At the r2SCAN+rVV10 level, Ir(111) on In2O3(110) (bixbyite structure) shows a vertical distance across the interface of 1.77 Å.
According to r2SCAN+rVV10, Ir(001) on PbWO$_{4}$(001) has a vertical distance across the interface of 1.68 Å.
At the r2SCAN+rVV10 level, Tl(0001) on brookite-structured TiO$_{2}$(001) shows a vertical distance across the interface of 2.38 Å.
At the r2SCAN+rVV10 level, Pt(001) on corundum-structured Al$_{2}$O$_{3}$(01−12) shows a vertical distance across the interface of 2.05 Å.
According to r2SCAN+rVV10, Co(0001) on SnO$_{2}$(101) has a vertical distance across the interface of 1.49 Å.
According to r2SCAN+rVV10, Cd(0001) on Li$_{2}$CO$_{3}$(001) has a vertical distance across the interface of 2.99 Å.
According to r2SCAN+rVV10, Pd(111) on TiN(001) (rock salt structure) has a vertical distance across the interface of 2.29 Å.
At the r2SCAN+rVV10 level, Pb(111) on YVO$_{4}$(110) shows a vertical distance across the interface of 2.68 Å.
At the r2SCAN+rVV10 level, TiN(001) on ZrO2(111) (baddeleyite structure) shows a vertical distance across the interface of 1.93 Å.
According to r2SCAN+rVV10, Cu(111) on baddeleyite-structured HfO$_{2}$(111) has a vertical distance across the interface of 1.64 Å.
According to r2SCAN+rVV10, RuAl(110) on Y$_{2}$O$_{3}$(110) has a vertical distance across the interface of 2.14 Å.
According to r2SCAN+rVV10, Ni(001) on baddeleyite-structured HfO$_{2}$(111) has a vertical distance across the interface of 1.71 Å.
At the r2SCAN+rVV10 level, Bi(0001) on baddeleyite-structured ZrO$_{2}$(−111) shows a vertical distance across the interface of 2.29 Å.
According to r2SCAN+rVV10, Pt(111) on baddeleyite-structured HfO$_{2}$(001) has a vertical distance across the interface of 1.74 Å.
According to r2SCAN+rVV10, Ir(001) on SrHfO3(001) (orthorhombic perovskite structure) has a vertical distance across the interface of 1.95 Å.
According to r2SCAN+rVV10, Sb(0001) on La$_{2}$O$_{3}$(0001) has a vertical distance across the interface of 2.95 Å.
At the r2SCAN+rVV10 level, Ni(001) on LaInO$_{3}$(100) shows a vertical distance across the interface of 1.50 Å.
At the r2SCAN+rVV10 level, Cu(111) on anatase-structured TiO$_{2}$(001) shows a vertical distance across the interface of 1.49 Å.
At the r2SCAN+rVV10 level, Cr(110) on KCl(001) (rock salt structure) shows a vertical distance across the interface of 2.43 Å.
At the r2SCAN+rVV10 level, Ag(001) on NbN(110) shows a vertical distance across the interface of 2.19 Å.
At the r2SCAN+rVV10 level, Sn(100) on quartz-structured SiO$_{2}$(0001) shows a vertical distance across the interface of 3.45 Å.
At the r2SCAN+rVV10 level, Ag(111) on WO$_{3}$(−101) shows a vertical distance across the interface of 1.72 Å.
According to r2SCAN+rVV10, Cu(001) on BaO(001) has a vertical distance across the interface of 2.46 Å.
According to r2SCAN+rVV10, Cd(0001) on Hf-ended SrHfO$_{3}$(101) has a vertical distance across the interface of 2.55 Å.
At the r2SCAN+rVV10 level, Ba(110) on Sc$_{2}$O$_{3}$(110) shows a vertical distance across the interface of 2.25 Å.
At the r2SCAN+rVV10 level, Ag(111) on TeO$_{2}$(100) shows a vertical distance across the interface of 2.53 Å.
According to r2SCAN+rVV10, V(110) on MgO(001) (rock salt structure) has a vertical distance across the interface of 2.32 Å.
At the r2SCAN+rVV10 level, Ga(010) on rock salt-structured TaN(110) shows a vertical distance across the interface of 2.10 Å.
At the r2SCAN+rVV10 level, TiN(001) on Sc$_{2}$O$_{3}$(110) shows a vertical distance across the interface of 1.97 Å.
At the r2SCAN+rVV10 level, Ni(111) on TaN(110) (rock salt structure) shows a vertical distance across the interface of 2.01 Å.
At the r2SCAN+rVV10 level, K(110) on YOF(0001) shows a vertical distance across the interface of 2.63 Å.
At the r2SCAN+rVV10 level, CuPd(110) on Sr2TiO4(001) (K2NiF4 structure) shows a vertical distance across the interface of 2.40 Å.